[r2SCAN] CoRh2Sc3 [P4/mmm]: absorption of a small sphere in water (400 to 700 nm) = 18 μm²/μm³, absorption of a small sphere in water (700 to 1350 nm) = 6.4 μm²/μm³